Computed values

Compound & Space group & Case & Theory & Remark & top zone-centre optical mode [cm^-1] \\
\hline
CdIn2SiO6 & R-3 & - & DFT-HSE06 & without LO-TO splitting & 746 \\
Ba$_2$CN$_2$Br$_2$ & C2/m & under biaxial strain of -0.5% in the (001) plane & DFT-r2SCAN & without LO-TO splitting & 2004 \\
BaMgOPo & P63mc & - & DFT-r2SCAN & without LO-TO splitting & 632 \\
IrAgCu$_3$ & Cm & - & PET-OMAD-S (machine-learned potential) & without LO-TO splitting & 243 \\